First-principles data

rev-vdW-DF2 run on alpha-Nb2C in Pnma (remark: not checked against measurements) finished: enthalpy of formation at 298 K (harmonic approximation) = -0.561 eV atom⁻¹